First-principles data

* tetragonal MnAl (space group P4/mmm), (101) slab, film thickness 12.8 Å: HSE06 (remark: doubtful) vacuum work function 4.68 eV
* merenskyite (PdTe₂), Sb substituting for Pd, 1 in every 9 substituted: PBEsol (remark: doubtful) DOS within ~0.4 eV of EF 0.441 states/eV per atom
* orthorhombic Co₄W₂SiGe₃ (space group Amm2): r²SCAN+rVV10 volume per atom 12.9 Å3/atom
* orthorhombic Na₅InO₄ (space group Pmmn), S substituting for O (site 1 of 2), 1 in every 16 substituted: r2SCAN cell parameter a 7.478 Å, unit cell dimension b 7.614 Å, length of lattice vector c 5.511 Å, average bond length at the dopant site (6 nearest neighbors) 2.626 Å, relative variation of the volume per atom 3.152 %